DFT results

CCSD(T)//ωB97X-D3(BJ) gives the SiH3CH + H⁻ channel of DEA to gaseous CH2SiH3 (parent molecule: silylmethyl radical) (remark: not checked against measurements) a thermochemical threshold E_th(0 K) of 3.67 eV.

transition-state theory with Eckart tunneling on PW6B95-D3(BJ)//ωB97X-D3(BJ) gives the gas-phase reaction SiCl(CH3)3 + Si(OH)(OSiH3)3 → Si(CH3)3(OSi(OSiH3)3) + HCl (second reactant: a molecular model of a lone silanol; surface modeled: silica) (remark: not checked against measurements) a log10 rate constant (cm3 molecule-1 s-1, 100 °C, high-P limit) of -30.3, a log10 rate constant (cm3 molecule-1 s-1, 200 °C, high-P limit) of -27.4, a log10 rate constant (cm3 molecule-1 s-1, 300 °C, high-P limit) of -25.5 and a log10 rate constant (cm3 molecule-1 s-1, 400 °C, high-P limit) of -24.2.

rev-vdW-DF2//r2SCAN+rVV10 predicts that the reaction O-H* + SiHCl3 → O-SiCl3* + H2 (first ligand exchange) on OH-terminated amorphous SiO2 (4.1 OH nm⁻²) (1.45 nm² surface cell) (remark: not checked against measurements; one patch of a glass that a learned potential made) has an energy change on reactant adsorption (adsorbed minus separated) of -0.63 eV, an E(separated products) − E(separated reactants) of -1.04 eV, a reaction energy from separated reactants to separated products at the most favorable site found of -1.31 eV, an energy of the adsorbed products relative to the separated reactants, prior to desorption of -1.09 eV and a desorption energy of the gas-phase product of 0.05 eV.

rev-vdW-DF2//r2SCAN+rVV10 predicts that the reaction O-H* + Ge2H6 → O-GeH2(GeH3)* + H2 on amorphous Si2N2O with 1.7 NH2, 3.4 OH and 3.4 NH per nm² (1.18 nm² cell) (remark: r2SCAN+rVV10 missed its lab check on barriers; its edge-sharing tetrahedra may be unusually reactive; one patch of a glass that a learned potential made; the slab has a lower form) has a barrier height measured from the adsorbed state of 1.63 eV and an apparent activation energy relative to the separated reactants of 1.22 eV.

RPBE on r2SCAN geometries gives Ni in solid solution in TaN in P-6m2 (element-rich limits at μ_i = μ_i(pure element) or where a vacancy formation energy reaches zero, other compounds neglected) (remark: the same calculation in r2SCAN missed its lab check; this route is in doubt) an equilibrium activation energy for diffusion by the Ta vacancy mechanism, relative to its most stable site (Ta-rich limit) of 5.33 eV and a N-rich equilibrium activation enthalpy of diffusion via V_Ta, with its most stable site as the zero of energy of 3.44 eV.

LAK on r2SCAN geometries gives an O atom (bonded to 3 In; 3.04 Å from the defect) at interstitial H (charge -1; as a hydroxyl; nearest metals Ga at 2.3 Å, In at 2.4 Å, Ga at 2.6 Å, Zn at 2.6 Å and In at 2.6 Å) in amorphous oxide with a metal composition of In:Ga:Zn = 1:2:1 (remark: such values missed their lab check; a learned potential made the glass; metals trap two of the electrons, and in HSE06 such forms are almost never as stable as charge +1; includes a lasting rearrangement of the glass) a ¹⁷O quadrupole coupling constant (C_Q) of 4.75 MHz.

r2SCAN ΔSCF gives a S–vacancy defect pair (S_N–Vac_N) in AlN (charge 0, atom: Al with 2 N at 1.89 to 1.90 Å, 1 S at 2.31 Å and 1 Al at 2.54 Å, 1.7 Å from the defect) (remark: such values missed their lab check, which had only other elements) a ΔBE(Al 2p) vs. defect-free bulk of -0.88 eV, an Al 2p initial-state CLS vs. defect-free bulk of -0.27 eV and a core-hole screening component of the aluminum 2p XPS chemical shift vs. the defect-free crystal of -0.61 eV.

a collision-limit estimate on r2SCAN-D4//PBE0-D3(BJ) gives the gas-phase reaction Ge(iPr-amd)2 → Ge(iPr-amd) + iPr-amd (iPr-amd: N,N'-diisopropylacetamidinato) (remark: not checked against measurements) a log10 of an upper bound on the high-pressure rate constant in s⁻¹ at 200 °C of -7.2, a log10 of an upper bound on the high-pressure rate constant in s⁻¹ at 300 °C of -2.0 and a log10 of an upper bound on the high-pressure rate constant in s⁻¹ at 400 °C of 1.6.

CCSD(T)//PBE0-D3(BJ) gives the gas-phase reaction Se(OiPr)2 + H2O → Se(OH)(OiPr) + iPrOH (remark: not checked against measurements; the barrier from the reactants' complex may be much higher) a single-step enthalpy of the transition state relative to separated reactants at 298 K of 126.0 kJ mol⁻¹.

r2SCAN+rVV10 gives a short-circuited thin-film capacitor of (001)-oriented P4mm PbZr0.5Ti0.5O3 contacted by the SrO planes of two SrNbO3(001) electrodes (17 cation planes thick, ending in (Zr,Ti)O2, ordered alloy, cubic perovskite SrNbO3 strained to fit the film, abrupt single-domain model) (remark: not checked against measurements) an ε_zz at the film center (relative to bulk at the same in-plane lattice) of -0.6 % and an average out-of-plane polar cation–anion displacement in the bulk of 0.42 angstrom.

HSE06 on r2SCAN+rVV10 geometries predicts that antipolar o-Hf0.5Zr0.5O2 (Pbca) with 6.25% Al cation substitution compensated by 1.56% vacancies on the O sublattice (ε_xx = ε_yy = +3% referred to the polar phase's (001) plane, this phase's own lowest-energy orientation, one SQS realization, Hf15Zr15Al2O63) (remark: not checked against measurements) has a total energy minus that of the monoclinic film of 129.8 meV per formula unit.

optB88-vdW on rev-vdW-DF2 geometries predicts that an ordered monolayer of the thiol C11H24S (R-SH → RS* + H*, R = undecyl, H* on a surface anion) on bare (0001) surface of α-Al2O3 (surface density 5.11 molecules per nm², 1 in each cell) (remark: not checked against measurements) has a reaction energy per molecule relative to the uncoated surface and gas-phase molecules (negative = favorable) of -2.66 eV.

optB88-vdW//rev-vdW-DF2 predicts that Pd3Si in Pnma (remark: counts from a falsely ferromagnetic state of an element) has a harmonic formation enthalpy at 298 K of -0.546 eV atom⁻¹.

a collision-limit estimate on r2SCAN-D4//PBE0-D3(BJ) gives the gas-phase reaction ReCp(C2Me2)(CO)2 → ReCp(CO)2 + butyne (C2Me2: 2-butyne, butyne: 2-butyne) (remark: not checked against measurements) a log10 of an upper bound on the high-pressure rate constant in s⁻¹ at 200 °C of -4.6, a log10 of an upper bound on the high-pressure rate constant in s⁻¹ at 300 °C of -0.5 and a log10 of an upper bound on the high-pressure rate constant in s⁻¹ at 400 °C of 2.3.

transition-state theory on r2SCAN-D4//PBE0-D3(BJ) gives the gas-phase reaction InMe2(vinyl) → InHMe2 + C2H2 (remark: not checked against measurements) a decadic logarithm of k∞ in s⁻¹ at a temperature of 200 °C of -9.6, a decadic logarithm of k∞ in s⁻¹ at a temperature of 300 °C of -5.6 and a decadic logarithm of k∞ in s⁻¹ at a temperature of 400 °C of -2.7.

PW6B95-D3(BJ)//ωB97X-D3(BJ) predicts that the ligand-exchange pathway from ZrF4 + SiH2Cl2 to ZrClF3 + SiH2ClF in the gas phase (remark: not checked against measurements) has an enthalpic barrier at 298 K from infinitely separated reactants along the singlet reaction path of 28.1 kJ mol⁻¹.